Simulation summary

| Formula | Symmetry | System | Method | Remark | Lowest optical phonon frequency at Γ (imaginary shown as negative) [cm⁻¹] |
|---|---|---|---|---|---|
| Ge2Si | P3m1 | - | DFT-LDA | - | 61.27 |
| ordered Zr0.5Ti0.5O2 | Cmmm | -1.5% uniaxial strain parallel to [001] | PET-MAD-S 1.6+D3(BJ) (machine-learned potential) | - | -160.7 |
| GeSe (germanium selenide) | - | sheet | DFT-LDA | - | 25.19 |
| ordered InAs0.5Sb0.5 | Pmn21 | - | r2SCAN meta-GGA | - | 40.04 |
| tetragonal silicon disulfide | - | -3% uniaxial strain parallel to [100] | r2SCAN meta-GGA | - | 125.1 |
| WTaS4 | - | sheet, +2.4% in-plane biaxial strain | DFT (PBE) | - | 109.1 |
| HfWNb2O8 | C2/m | - | PET-OMat-S (machine-learned potential) | - | -65.11 |
| Cu2SnGeO6 | R3 | - | MACE-MPA-0 (machine-learned potential) | - | 92.54 |
| Al2AsSb | Pmn21 | -1.5% uniaxial strain along [010] | DFT (PBEsol) | - | 55.83 |
| PbSn2P2 | P-4m2 | - | PET-MAD-S 1.6 (machine-learned potential) | - | -57.84 |
| MgCdSSe | R3m | -2.4% uniaxial strain along [0001] | DFT (PBEsol) | - | 45.57 |
| willemite-II silicon nitride | I-43d | -2% uniaxial strain parallel to [111] | PET-OMAD-S (machine-learned potential) | - | 263.6 |
| Sn3ZrTe8 | R-3m | - | PET-OMat-S (machine-learned potential) | - | 13.96 |
| Ni4Hg3Si3 | Pm | - | SevenNet-0 (machine-learned potential) | doubtful: it relaxed to a cell whose proportions differ from the given one's by over 8% | 36.86 |
| SnSSe | P2/m | uniaxial ε_[001] = +3%, ε_⊥ = 0 | MACE-MPA-0+D3(BJ) (machine-learned potential) | - | 62.48 |
| Co6TaTi | P4/mmm | - | MACE-MPA-0 (machine-learned potential) | - | 124.5 |